Calculated properties

We ran r2SCAN on cubic AlLiPtZr in No. 216 and found that its magnetization M is 0.00 μB/atom.

We ran r2SCAN on HfNbBe4 in F-43m and found that its magnetization M is 0.37 μB/atom.

When orthorhombic F4MnNa in No. 35 is calculated with r²SCAN+U (remark: the magnetic order is undecided), the magnetization M is 0.67 μB/atom.

When tetragonal Ag4BaSe2Te in No. 123 is calculated with r²SCAN+rVV10, the magnetization M is 0.00 μB/atom.

We ran r2SCAN on tetragonal Fe2GdGe2 in No. 139 (remark: the magnetic order is undecided) and found that its magnetization M is 2.47 μB/atom.

We ran r2SCAN on tetragonal Fe2O6Sb in No. 102 and found that its magnetization M is 0.00 μB/atom.

We ran r2SCAN on CaNiIr4 in P-6m2 and found that its magnetization M is 0.00 μB/atom.

When tetragonal MnNbO6W in No. 102 is calculated with PBE, the magnetization M is 0.00 μB/atom.

We ran PBE on Eu2CoGa6 in Fm-3m and found that its magnetization M is 0.00 μB/atom.

When tetragonal BeC2Lu2 in No. 139 is calculated with r2SCAN, the magnetization M is 0.00 μB/atom.

We ran r2SCAN on triclinic CoNa3O3 in No. 2 and found that its magnetization M is 0.00 μB/atom.

We ran r²SCAN+rVV10 on monoclinic BiF6K3 in No. 14 and found that its magnetization M is 0.00 μB/atom.

We ran r2SCAN on TlSbS2 in P21/c and found that its magnetization M is 0.00 μB/atom.

When rhombohedral Cr2MnNiO6 in No. 146 is calculated with r2SCAN (remark: the magnetic order is undecided), the magnetization M is 0.00 μB/atom.

We ran HSE06 on rhombohedral Ba3Ho4O9 in No. 155 (remark: 4f moments left out) and found that its magnetization M is 0.00 μB/atom.

We ran r²SCAN+rVV10 on monoclinic Ac2GeSe3Th in No. 9 and found that its magnetization M is 0.00 μB/atom.